Relaxed structures from a DFT study of Tl on Si's site at the 90° Shockley partial in Si (Fd-3m)

They can include metastable forms and reference structures, such as a clean host or a free molecule. Learned potentials proposed many of the starting structures, and made any amorphous part.

The defect in the dipole's cell (Si575Tl, charge -1), relaxed in r2SCAN:
576
Lattice="18.8433 -18.9121 -0.0004 21.0148 18.9121 -0.0003 0 0 15.3992" pbc="T T T"
Si 16.457 -12.99 0.05
Si 23.083 -12.991 0.044
Si 18.671 -12.202 0.041
Si 25.255 -12.157 0.036
Si 11.928 -9.849 0.033
Si 14.168 -9.047 0
Si 9.704 -5.787 0.047
Si 26.255 9.057 0
Si 28.495 9.858 0.032
Si 15.175 12.152 0.04
Si 21.752 12.212 0.039
Si 17.341 13.005 0.042
Si 23.967 12.999 0.049
Si 21.006 -16.151 0.103
Si 16.554 -15.351 0.097
Si 7.474 -6.655 0.051
Si 9.694 -3.371 0.068
Si 31.768 -2.872 0.104
Si 5.065 -2.746 0.109
Si 35.359 2.752 0.105
Si 8.647 2.898 0.128
Si 30.718 3.395 0.075
Si 4.339 3.568 0.102
Si 30.709 5.805 0.052
Si 32.947 6.665 0.05
Si 17.237 15.36 0.092
Si 23.868 15.359 0.093
Si 19.418 16.161 0.103
Si 37.97 -0.392 0.204
Si 2.481 0.403 0.194
Si 4.738 -0.391 0.261
Si 35.717 0.398 0.254
Si 9.091 0.62 0.531
Si 31.324 -0.601 0.574
Si 29.047 -0.611 1.445
Si 11.359 0.629 1.422
Si 15.742 -0.396 1.689
Si 24.643 0.407 1.718
Si 26.37 -5.923 1.842
Si 26.429 -3.585 1.806
Si 13.146 -3.472 1.823
Si 19.896 -3.542 1.828
Si 28.644 -2.898 1.789
Si 15.447 -2.741 1.817
Si 22.13 -2.736 1.819
Si 22.392 -0.385 1.767
Si 18.004 0.393 1.752
Si 18.286 2.741 1.812
Si 24.967 2.752 1.825
Si 11.775 2.91 1.783
Si 20.522 3.549 1.825
Si 27.269 3.489 1.834
Si 13.99 3.595 1.8
Si 14.054 5.933 1.84
Si 15.293 -9.839 1.929
Si 21.948 -9.843 1.916
Si 28.521 -9.796 1.863
Si 17.524 -9.055 1.917
Si 24.143 -9.036 1.906
Si 30.738 -6.785 1.857
Si 17.557 -6.692 1.875
Si 24.164 -6.692 1.865
Si 13.083 -5.853 1.879
Si 19.789 -5.901 1.866
Si 20.632 5.909 1.864
Si 27.335 5.868 1.886
Si 16.262 6.696 1.865
Si 22.865 6.7 1.875
Si 9.687 6.8 1.858
Si 16.285 9.038 1.907
Si 22.899 9.063 1.916
Si 11.905 9.81 1.863
Si 25.13 9.848 1.929
Si 18.478 9.854 1.915
Si 17.701 -16.142 2.026
Si 19.895 -15.348 2.022
Si 13.09 -13.019 1.98
Si 19.788 -12.992 1.971
Si 15.316 -12.21 1.967
Si 21.985 -12.197 1.963
Si 10.813 -9.023 1.959
Si 10.826 -6.618 1.96
Si 32.917 -5.979 1.959
Si 6.317 -5.884 1.981
Si 32.848 -3.645 2.018
Si 6.244 -3.512 2.02
Si 34.981 -2.757 2.029
Si 8.465 -2.648 2.028
Si 31.956 2.651 2.024
Si 5.439 2.77 2.037
Si 34.178 3.519 2.014
Si 7.567 3.662 2.04
Si 7.508 5.994 1.967
Si 29.593 6.639 1.964
Si 29.607 9.041 1.962
Si 18.441 12.209 1.959
Si 25.106 12.219 1.967
Si 20.64 13.002 1.971
Si 20.534 15.358 2.018
Si 22.731 16.153 2.027
Si 1.423 -0.398 2.119
Si 39.035 0.412 2.119
Si 34.621 -0.408 2.195
Si 5.809 0.423 2.208
Si 8.087 -0.31 2.39
Si 32.333 0.315 2.416
Si 12.371 -0.304 3.417
Si 28.047 0.313 3.441
Si 25.749 -0.394 3.602
Si 14.664 0.405 3.588
Si 29.649 -3.745 3.738
Si 16.548 -3.539 3.75
Si 23.201 -3.528 3.746
Si 18.809 -2.751 3.749
Si 25.423 -2.739 3.724
Si 12.022 -2.645 3.739
Si 19.073 -0.4 3.689
Si 21.324 0.409 3.695
Si 14.996 2.748 3.717
Si 28.398 2.657 3.747
Si 21.605 2.76 3.75
Si 17.221 3.533 3.741
Si 10.773 3.758 3.733
Si 18.639 -9.841 3.846
Si 25.228 -9.822 3.835
Si 14.167 -9.047 3.849
Si 20.853 -9.047 3.836
Si 27.424 -9.047 3.79
Si 14.196 -6.666 3.808
Si 20.885 -6.689 3.795
Si 27.427 -6.727 3.771
Si 29.646 -6.05 3.773
Si 16.45 -5.901 3.795
Si 23.099 -5.885 3.785
Si 23.868 3.55 3.755
Si 17.328 5.886 3.782
Si 23.969 5.913 3.798
Si 10.78 6.063 3.771
Si 12.999 6.74 3.77
Si 19.54 6.698 3.794
Si 26.223 6.68 3.814
Si 13.003 9.06 3.789
Si 19.573 9.057 3.834
Si 15.2 9.834 3.831
Si 21.788 9.85 3.847
Si 16.556 -15.349 3.941
Si 16.456 -12.989 3.897
Si 23.086 -12.989 3.894
Si 18.671 -12.201 3.889
Si 25.257 -12.155 3.885
Si 11.929 -9.848 3.882
Si 7.472 -6.649 3.902
Si 9.703 -5.785 3.897
Si 9.693 -3.369 3.918
Si 30.731 3.381 3.912
Si 30.717 5.799 3.896
Si 32.948 6.665 3.899
Si 26.253 9.061 3.853
Si 28.491 9.867 3.883
Si 15.168 12.169 3.879
Si 21.756 12.209 3.889
Si 17.342 13.003 3.89
Si 23.97 12.998 3.899
Si 17.239 15.356 3.944
Si 23.872 15.358 3.942
Si 19.417 16.161 3.949
Si 21.013 -16.15 3.953
Si 31.779 -2.888 3.967
Si 5.068 -2.747 3.959
Si 37.95 -0.392 4.04
Si 2.5 0.407 4.043
Si 35.359 2.756 3.951
Si 8.646 2.898 3.978
Si 4.344 3.571 3.953
Si 4.751 -0.39 4.112
Si 35.689 0.399 4.098
Si 31.332 -0.612 4.385
Si 9.089 0.619 4.383
Si 29.065 -0.615 5.296
Si 11.358 0.628 5.272
Si 15.736 -0.395 5.539
Si 28.65 -2.899 5.641
Si 22.414 -0.385 5.607
Si 17.996 0.394 5.604
Si 24.68 0.404 5.553
Si 11.775 2.909 5.632
Si 13.99 3.595 5.65
Si 28.522 -9.796 5.713
Si 30.74 -6.786 5.709
Si 17.559 -6.69 5.724
Si 24.167 -6.69 5.715
Si 13.083 -5.852 5.728
Si 19.792 -5.899 5.715
Si 26.373 -5.921 5.693
Si 26.434 -3.582 5.656
Si 13.145 -3.472 5.673
Si 19.9 -3.54 5.677
Si 15.445 -2.741 5.668
Si 22.136 -2.734 5.668
Si 18.283 2.742 5.665
Si 24.974 2.75 5.672
Si 27.277 3.482 5.681
Si 20.518 3.551 5.677
Si 14.053 5.934 5.69
Si 20.63 5.91 5.716
Si 27.339 5.864 5.732
Si 16.262 6.694 5.708
Si 22.863 6.701 5.728
Si 9.687 6.8 5.708
Si 16.286 9.035 5.745
Si 11.906 9.81 5.713
Si 13.092 -13.016 5.829
Si 19.789 -12.99 5.82
Si 15.319 -12.208 5.816
Si 21.986 -12.195 5.812
Si 15.294 -9.837 5.778
Si 21.949 -9.841 5.766
Si 17.526 -9.053 5.766
Si 10.813 -9.021 5.807
Si 24.145 -9.034 5.755
Si 10.825 -6.618 5.809
Si 32.921 -5.984 5.811
Si 6.317 -5.884 5.834
Si 7.509 5.994 5.817
Si 29.594 6.642 5.804
Si 29.607 9.043 5.805
Si 22.898 9.064 5.769
Si 25.129 9.849 5.782
Si 18.479 9.852 5.763
Si 18.443 12.207 5.807
Si 25.105 12.22 5.82
Si 20.641 13.001 5.818
Si 17.7 -16.139 5.872
Si 19.896 -15.346 5.868
Si 32.858 -3.651 5.88
Si 6.243 -3.512 5.872
Si 34.988 -2.757 5.881
Si 8.464 -2.647 5.88
Si 39.041 0.413 5.947
Si 31.959 2.657 5.871
Si 5.44 2.77 5.889
Si 34.182 3.523 5.864
Si 7.568 3.662 5.891
Si 20.536 15.357 5.864
Si 22.733 16.152 5.873
Si 1.426 -0.398 5.954
Si 34.625 -0.408 6.05
Si 5.809 0.424 6.064
Si 8.087 -0.31 6.244
Si 32.335 0.314 6.229
Si 12.371 -0.304 7.268
Si 28.062 0.308 7.304
Si 14.664 0.406 7.44
Si 19.076 -0.4 7.531
Si 25.76 -0.394 7.453
Si 21.33 0.409 7.533
Si 27.424 -9.046 7.64
Si 20.887 -6.687 7.645
Si 27.429 -6.725 7.623
Si 29.649 -6.048 7.624
Si 16.452 -5.9 7.644
Si 23.101 -5.883 7.635
Si 29.655 -3.742 7.592
Si 16.549 -3.538 7.598
Si 23.206 -3.526 7.596
Si 18.811 -2.751 7.597
Si 25.43 -2.738 7.576
Si 12.022 -2.645 7.59
Si 14.996 2.749 7.567
Si 28.404 2.657 7.597
Si 21.607 2.76 7.596
Si 17.219 3.538 7.593
Si 23.87 3.547 7.602
Si 10.773 3.757 7.583
Si 17.324 5.894 7.633
Si 23.972 5.91 7.646
Si 10.78 6.062 7.621
Si 12.998 6.74 7.62
Si 19.538 6.7 7.645
Si 13.002 9.06 7.641
Si 16.461 -12.983 7.747
Si 23.084 -12.99 7.744
Si 18.674 -12.197 7.738
Si 25.256 -12.156 7.735
Si 11.93 -9.844 7.731
Si 18.641 -9.838 7.696
Si 25.227 -9.822 7.685
Si 14.17 -9.044 7.699
Si 20.855 -9.045 7.685
Si 14.197 -6.664 7.657
Si 9.704 -5.786 7.747
Si 30.731 3.412 7.746
Si 30.716 5.815 7.736
Si 26.227 6.674 7.663
Si 32.952 6.672 7.748
Si 19.57 9.059 7.686
Si 26.255 9.056 7.702
Si 15.206 9.815 7.673
Si 21.785 9.852 7.698
Si 28.494 9.859 7.734
Si 15.181 12.141 7.715
Si 21.752 12.213 7.74
Si 17.345 12.999 7.738
Si 23.967 13 7.75
Si 21.007 -16.15 7.803
Si 16.561 -15.343 7.789
Si 7.473 -6.654 7.753
Si 9.693 -3.371 7.768
Si 31.786 -2.885 7.821
Si 5.065 -2.746 7.81
Si 35.368 2.764 7.799
Si 8.647 2.897 7.828
Si 4.34 3.569 7.802
Si 17.245 15.353 7.795
Si 23.868 15.36 7.794
Si 19.423 16.16 7.795
Si 37.98 -0.39 7.872
Si 2.48 0.404 7.896
Si 35.741 0.411 7.921
Si 4.737 -0.39 7.963
Si 31.347 -0.602 8.209
Si 9.091 0.62 8.234
Si 11.359 0.629 9.124
Si 29.088 -0.615 9.165
Si 15.741 -0.396 9.389
Si 22.406 -0.384 9.449
Si 24.665 0.403 9.392
Si 26.373 -5.922 9.544
Si 26.442 -3.582 9.508
Si 13.146 -3.473 9.523
Si 19.9 -3.538 9.525
Si 28.66 -2.9 9.499
Si 15.447 -2.741 9.517
Si 22.136 -2.733 9.515
Si 18.003 0.394 9.451
Si 18.285 2.743 9.513
Si 24.974 2.748 9.518
Si 11.776 2.91 9.483
Si 20.521 3.549 9.526
Si 27.278 3.475 9.532
Si 13.99 3.597 9.501
Si 14.053 5.935 9.541
Si 15.301 -9.827 9.628
Si 21.948 -9.842 9.616
Si 28.52 -9.799 9.563
Si 17.53 -9.047 9.616
Si 24.143 -9.036 9.605
Si 30.736 -6.783 9.565
Si 17.562 -6.686 9.573
Si 24.167 -6.691 9.564
Si 32.934 -6.018 9.639
Si 13.084 -5.853 9.578
Si 19.793 -5.897 9.564
Si 20.631 5.909 9.565
Si 27.341 5.857 9.582
Si 16.26 6.701 9.564
Si 22.865 6.7 9.576
Si 9.686 6.798 9.557
Si 16.282 9.044 9.604
Si 22.898 9.063 9.617
Si 11.903 9.813 9.564
Si 25.13 9.848 9.63
Si 18.477 9.855 9.616
Si 17.693 -16.141 9.725
Si 19.89 -15.348 9.72
Si 13.106 -12.994 9.679
Si 19.786 -12.992 9.671
Si 15.329 -12.194 9.666
Si 21.983 -12.197 9.662
Si 10.814 -9.024 9.658
Si 10.826 -6.62 9.66
Si 6.316 -5.885 9.683
Si 32.878 -3.702 9.704
Si 6.243 -3.513 9.721
Si 34.984 -2.754 9.721
Si 8.464 -2.648 9.729
Si 31.979 2.716 9.679
Si 5.437 2.769 9.738
Si 34.196 3.555 9.708
Si 7.566 3.661 9.74
Si 7.507 5.992 9.666
Si 29.6 6.628 9.661
Si 29.609 9.033 9.659
Si 18.438 12.211 9.662
Si 25.105 12.219 9.668
Si 20.636 13.005 9.671
Si 20.53 15.362 9.719
Si 22.728 16.154 9.726
Si 1.407 -0.398 9.816
Si 34.674 -0.391 9.848
Si 39.012 0.41 9.814
Si 5.806 0.423 9.911
Si 32.453 0.414 9.929
Si 8.085 -0.31 10.092
Si 12.373 -0.304 11.118
Si 28.041 0.301 11.165
Si 25.746 -0.392 11.288
Si 14.666 0.405 11.289
Si 16.55 -3.538 11.448
Si 23.204 -3.528 11.443
Si 18.812 -2.75 11.446
Si 25.425 -2.738 11.423
Si 12.023 -2.646 11.44
Si 19.08 -0.399 11.383
Si 21.335 0.408 11.384
Si 28.407 2.644 11.443
Si 14.997 2.749 11.417
Si 21.61 2.759 11.446
Si 17.22 3.537 11.442
Si 23.873 3.545 11.45
Si 10.773 3.759 11.433
Si 18.639 -9.84 11.546
Si 25.221 -9.83 11.535
Si 27.416 -9.059 11.49
Si 14.17 -9.045 11.549
Si 20.853 -9.047 11.536
Si 14.198 -6.665 11.508
Si 20.885 -6.689 11.494
Si 27.416 -6.743 11.473
Si 29.627 -6.053 11.479
Si 16.452 -5.9 11.494
Si 23.098 -5.885 11.484
Si 29.65 -3.752 11.453
Si 17.325 5.893 11.483
Si 23.972 5.909 11.495
Si 10.779 6.064 11.471
Si 12.998 6.742 11.47
Si 19.539 6.699 11.494
Si 26.228 6.675 11.51
Si 13.001 9.062 11.49
Si 19.571 9.058 11.535
Si 15.2 9.834 11.534
Si 21.786 9.851 11.547
Si 16.551 -15.347 11.642
Si 16.457 -12.986 11.599
Si 23.08 -12.994 11.594
Si 18.671 -12.2 11.59
Si 25.252 -12.162 11.585
Si 11.93 -9.848 11.582
Si 7.473 -6.655 11.602
Si 9.704 -5.787 11.597
Si 9.694 -3.371 11.618
Si 31.808 -3.006 11.627
Si 30.745 3.36 11.608
Si 30.724 5.782 11.593
Si 32.951 6.667 11.599
Si 26.255 9.056 11.55
Si 28.494 9.859 11.582
Si 15.168 12.166 11.584
Si 21.752 12.212 11.589
Si 17.337 13.009 11.591
Si 23.967 12.999 11.599
Si 17.232 15.365 11.646
Si 23.868 15.359 11.643
Si 21.005 -16.152 11.653
Si 5.065 -2.747 11.659
Si 37.93 -0.388 11.747
Si 2.483 0.404 11.744
Si 35.352 2.766 11.653
Si 8.646 2.898 11.677
Si 4.337 3.567 11.652
Si 19.411 16.166 11.652
Si 4.739 -0.391 11.811
Si 35.666 0.407 11.803
Tl 31.361 -0.508 12.061
Si 9.089 0.62 12.082
Si 11.359 0.629 12.972
Si 28.938 -0.601 13.094
Si 15.742 -0.396 13.238
Si 24.675 0.402 13.246
Si 28.62 -2.894 13.346
Si 22.412 -0.385 13.303
Si 18.004 0.394 13.301
Si 11.775 2.91 13.332
Si 13.99 3.596 13.35
Si 28.52 -9.798 13.413
Si 30.738 -6.785 13.409
Si 17.561 -6.688 13.424
Si 24.156 -6.701 13.415
Si 13.084 -5.853 13.428
Si 19.793 -5.898 13.415
Si 26.357 -5.936 13.392
Si 26.422 -3.603 13.356
Si 13.147 -3.473 13.372
Si 19.901 -3.539 13.375
Si 15.447 -2.741 13.367
Si 22.137 -2.735 13.365
Si 18.286 2.743 13.363
Si 24.977 2.748 13.368
Si 20.522 3.549 13.375
Si 27.279 3.48 13.372
Si 14.053 5.934 13.39
Si 20.632 5.909 13.415
Si 27.341 5.861 13.43
Si 16.26 6.7 13.412
Si 22.865 6.7 13.425
Si 9.686 6.799 13.408
Si 11.904 9.811 13.414
Si 13.1 -13.003 13.529
Si 19.784 -12.995 13.521
Si 15.324 -12.2 13.519
Si 21.981 -12.201 13.512
Si 15.298 -9.832 13.479
Si 21.943 -9.848 13.466
Si 10.814 -9.025 13.508
Si 17.529 -9.05 13.466
Si 24.137 -9.043 13.455
Si 10.826 -6.62 13.51
Si 32.924 -5.995 13.528
Si 6.317 -5.885 13.532
Si 7.507 5.993 13.516
Si 29.6 6.627 13.504
Si 16.283 9.043 13.454
Si 29.61 9.032 13.507
Si 22.898 9.063 13.466
Si 25.13 9.848 13.479
Si 18.477 9.856 13.464
Si 18.437 12.212 13.508
Si 25.105 12.219 13.518
Si 20.636 13.005 13.519
Si 17.691 -16.142 13.577
Si 19.888 -15.35 13.57
Si 32.854 -3.671 13.574
Si 6.243 -3.513 13.571
Si 34.972 -2.748 13.583
Si 8.464 -2.648 13.579
Si 31.975 2.691 13.605
Si 5.437 2.769 13.587
Si 34.19 3.542 13.573
Si 7.566 3.661 13.59
Si 20.53 15.361 13.567
Si 22.728 16.153 13.575
Si 1.41 -0.398 13.66
Si 39.017 0.41 13.66
Si 34.614 -0.395 13.774
Si 5.806 0.423 13.76
Si 8.085 -0.31 13.941
Si 32.427 0.454 14.165
Si 12.373 -0.304 14.967
Si 27.966 0.326 15.033
Si 14.667 0.405 15.138
Si 19.08 -0.401 15.232
Si 25.703 -0.394 15.178
Si 21.334 0.408 15.235
Si 27.422 -9.048 15.34
Si 20.882 -6.69 15.346
Si 27.424 -6.728 15.32
Si 29.644 -6.047 15.322
Si 16.451 -5.901 15.344
Si 23.095 -5.888 15.335
Si 29.64 -3.741 15.284
Si 16.55 -3.538 15.298
Si 23.197 -3.531 15.297
Si 18.812 -2.752 15.296
Si 25.416 -2.745 15.273
Si 12.023 -2.645 15.289
Si 14.997 2.749 15.266
Si 28.385 2.662 15.303
Si 21.61 2.759 15.296
Si 17.22 3.537 15.291
Si 23.873 3.546 15.299
Si 10.773 3.758 15.283
Si 17.325 5.893 15.332
Si 23.972 5.91 15.345
Si 10.78 6.062 15.321
Si 12.999 6.739 15.32
Si 19.539 6.699 15.343
Si 13.003 9.059 15.34
Si 18.638 -9.842 15.397
Si 25.226 -9.824 15.385
Si 20.851 -9.049 15.386
Si 14.197 -6.666 15.358
Si 26.227 6.676 15.359
Si 19.571 9.059 15.384
Si 15.204 9.823 15.389
Si 21.786 9.851 15.396
